DFT results

According to r²SCAN, SrPd11Si (space group C2/m, #12) has a partial DOS of Sr 4d states at EF per eV and Sr atom of 0.17, a partial DOS of Pd 4d states at EF per eV and Pd atom of 0.92 and a partial DOS of Si 3p states at EF per eV and Si atom of 0.20.
At the r2SCAN shifted to the HSE06 gap level, CuCrHfS4 (space group Imma, #74) shows an index of refraction along a at a wavelength of 589 nm of 3.92, a refractive index at 589 nm for light polarized along b of 3.46 and a refractive index n in the crystallographic c direction at λ = 589 nm of 3.53.
At the r2SCAN+rVV10 level, RbK3Pa2Se6 (space group C2/m, #12) shows a distance to the convex hull of 49 meV per atom, an E_coh of 4.40 eV atom⁻¹, a D_calc of 4.92 g/cm^3 and a formation energy with SOC of -1.604 eV atom⁻¹.
According to r²SCAN, Ba2CaAu3Sn4 (space group P-4m2, #115) has an unscreened intraband plasma energy of 3.30 eV, a lowest bare plasma energy over all polarisations of 2.08 eV, a lowest plasmon excitation energy of 11.16 eV, a plasmonic quality factor −ε1/ε2 at 633 nm of 0.08, a solar absorptance αs (opaque) of 45 % and a T_vis of a 10 nm film of 31 %.
At the r2SCAN+rVV10 level, Rb2AgBrCl6 (space group I4/mmm) shows a Cl 3p-band center vs. VBM (occupied states) of -2.82 eV.
According to r²SCAN, SrCuGe (space group Imm2, #44) has a ⟨V_Bader⟩(Sr) of 18.5 Å^3, a ⟨V_Bader⟩(Cu) of 20.1 Å^3 and a ⟨V_Bader⟩(Ge) of 26.7 Å^3.
At the HSE06 level, CuPdO3 (space group Cmc21) shows a calculated Eg (direct) of 0.26 eV.
According to r²SCAN, ScIn(PO4)2 (space group I-4m2, #119) has a V/N of 10.8 Å³ per atom.
At the r²SCAN level, Ca3PtAl3Ge2 (space group P-62m, #189) shows an average net Bader charge per Ca atom of 1.34 e, an average net Bader charge per Pt atom of -3.56 e, an average net Bader charge per Al atom of 1.23 e and an average net Bader charge per Ge atom of -2.08 e.
According to r2SCAN+rVV10, C11H11BrN2O2 (space group P21) has a C 2p orbital occupancy per atom of 2.7, a C 2p-band center vs. VBM (occupied states) of -4.59 eV, a H 1s orbital occupancy per atom of 0.7, a H 1s-band center vs. VBM (occupied states) of -5.60 eV, an O 2p orbital occupancy per atom of 4.7 and an O 2p-band center vs. VBM (occupied states) of -2.75 eV.
At the r²SCAN level, Hf3CoAl3Ge2 (space group P-62m, #189) shows a modulus of the Co atomic spin moment with SO coupling of 0.88 Bohr magnetons and a total spin magnetization with SOC of 1.24 μB per formula unit.
At the r2SCAN+rVV10 level, C7H10FN3O3S (space group P-1, #2) shows a bulk-to-shear modulus ratio of 2.81, a longitudinal acoustic velocity of 3.67 km/s, a transverse wave speed cT of 1.80 km/s, an average elastic wave velocity vm of 2.02 km/s, a Debye temp. of 284 K and a minimum lattice thermal conductivity of 0.90 W/(m K).
According to r²SCAN, Y2Ni3Ge2 (space group C2/m, #12) has a partial DOS of Y 4d states at EF per eV and Y atom of 0.56, a partial DOS of Ni 3d states at EF per eV and Ni atom of 0.50, a partial DOS of Ge 4s states at EF per eV and Ge atom of 0.018 and a partial DOS of Ge 4p states at EF per eV and Ge atom of 0.36.
According to r2SCAN+U shifted to the HSE06 gap, AgZnCrF6 (space group P-31c, #163) has a zero-frequency electronic refractive index of 1.56, an ion-clamped dielectric constant of 2.43, an index of refraction n for 589 nm light of 1.58, a long-wavelength birefringence of 0.019, a refractive-index anisotropy at 589 nm of 0.019 and an Abbe value of 48.
At the r²SCAN level, Mg2AgAl3 (space group R-3m, #166) shows a second-order elastic constant C11 of 108 GPa, a second-order elastic constant C12 of 56.9 GPa, a second-order elastic constant C13 of 49.7 GPa, a second-order elastic constant C33 of 136 GPa, a second-order elastic constant C44 of 25.0 GPa and a second-order elastic constant C14 of 2.9 GPa.
According to r²SCAN, RuIr5Ga4 (space group P4/mmm, #123) has a colour parameter L* of 80, a CIE 1976 a* coordinate of 2, a CIELAB yellow-blue coordinate b* of 7 and a CIELAB chroma of 7.